First-principles data

We ran harmonic transition-state theory on rev-vdW-DF2 on the decomposition of surface-bound RhCl(PF₃)₂ to surface-bound Rh(PF₃)₂ and Cl on Rh(111) with 11.4 coadsorbed Al atoms per nm² (lateral cell area: 1.57 nm²) (remark: this method missed its lab check on clean surfaces' barriers; the surface itself rearranges; the layer rearranges into a lower form than its reference; an adsorbed state may be short-lived; it may split as it lands; counts from the reactant's rearranged layer; the top may be too high, as its layer is in a higher form than the reactant's; the search may have missed a lower arrangement of the layer; may be too fast, as any rise to the separated fragments isn't counted) and found that its base-10 logarithm of the forward reaction rate constant in s⁻¹ at 200 °C is 11.9, its base-10 logarithm of the forward reaction rate constant in s⁻¹ at 300 °C is 12.0 and its base-10 logarithm of the forward reaction rate constant in s⁻¹ at 400 °C is 12.1.

When a Zn atom (bonded to 4 O at 1.96 to 2.07 Å; 2.4 Å from the defect's centre; 6.9 Å into the amorphous InGaZnO4 from the interface) at an O vacancy with added F (charge +1; 6.0 Å into the amorphous InGaZnO4 from the interface) in a stack of amorphous Al₂O₃ on an amorphous InGaZnO₄ substrate is calculated with r2SCAN ΔSCF on HSE06 geometries (remark: atoms' shifts narrowly missed their lab check; one small model of the interface; includes a wider rearrangement of the stack), the Zn 2p core-level shift with respect to the mean binding energy in the interior of a-InGaZnO₄ without the defect is -0.19 eV.

We ran r2SCAN+rVV10 on the reaction Si-O + HBr → Si-Br + H-O of one molecule with one Si-O bond in amorphous HfSiO4 (at one 1.62 Å bond picked as typical, with the attacked Si bonded to 4 O, and the leaving O to 2 Si at an angle of 138° to the bond) (remark: this method missed its lab check on reaction energies; a learned potential made the glass; other bonds change too; the search is unsure in glasses with a metal) and found that its ΔEr with respect to the isolated gas molecule and the empty glass host (exothermic if < 0) is 0.69 eV.

We ran r2SCAN on HSE06 geometries on the manganese–fluorine complex (Mn_Ga–Fᵢ) in alpha-gallium nitride (charge +2, spin 1/2, about Cs symmetry, nucleus: Ga with 4 N at 1.90 to 2.03 Å, 3.51 Å from the atom with the most spin) (remark: may be spin-contaminated; the isotropic part lacks core polarization; in a test radical the isotropic part was over 25% off the all-electron value) and found that its Fermi contact term for ⁶⁹Ga is 26.8 MHz and its axial hyperfine coupling constant b of ⁶⁹Ga (with A∥ = a + 2b) is -0.99 MHz.

When Ag migration by the vacancy mechanism in Mo3Si [Pm-3n] (on Mo's site, paired with a vacancy of Mo) is calculated with RPBE on r2SCAN geometries (remark: not checked against measurements), the solute–vacancy binding enthalpy at 0 K (positive when the pair is bound) is 1.46 eV.

We ran r2SCAN meta-GGA on diffusion of the pair of substitutional S and a vacancy on Al sites along the Σ11 (113)[1-10] symmetric tilt grain boundary in L12 Al3Sc (remark: not checked against measurements) and found that its defect segregation energy, E_seg, from the Al₃Sc bulk to the boundary (negative for attraction) is -0.91 eV.

When the splitting of adsorbed BH₂N(C(CH₃)(NCH₃))(CH₃) into surface-bound BH₂ and N,N'-dimethylacetamidinate fragments on the (0001) face of cobalt (Me-amd: N,N'-dimethylacetamidinate) is calculated with optB88-vdW//rev-vdW-DF2 (remark: the same calculation in rev-vdW-DF2 missed its lab check; a lower, chelated state may have been missed), the activation barrier relative to the adsorbed reactant is 0.83 eV.

When Mn on Al's site in alpha-Al2O3 [R-3c] (charge -1, spin 5/2, about C3 symmetry, nucleus: Al with 6 O at 1.83 to 2.02 Å, 2.82 Å from the atom with the most spin, mean of 3 alike) is calculated with r2SCAN on HSE06 geometries (remark: the isotropic part lacks core polarization), the isotropic component of the aluminum-27 hyperfine interaction is 0.24 MHz and the ²⁷Al dipolar hyperfine coupling b (A∥ = a_iso + 2b) is 0.82 MHz.